Calculations on the second transition state in the aqueous oxidation of the Ge-Si bond of Ge(OSiH3)2(SiH3)-SiH3 (a cluster model of SiGe under its native oxide) by peracetic acid (3 further explicit waters, etchant at 1 mol/L, multistep oxidation; at this point: Si-O forms and Ge-O breaks) with ωB97M-V/SMD//B3LYP-D4 yield a Ge-Si WBO (bond to leaving group) of 0.90, an IAO-derived charge of the germanium center of 0.82 e and a q_IAO(leaving Si) of 0.51 e.